Computed values

At the LDA level, ordered Ge<sub>0.5</sub>Si<sub>0.5</sub>O<sub>2</sub> (C2, no. 5) ((001) in-plane biaxial strain of -3.6%) shows a CBM effective mass of 0.57 mₑ.

According to WC, LiCuTa2O6 (R3) has a CBM effective mass of 0.83 mₑ.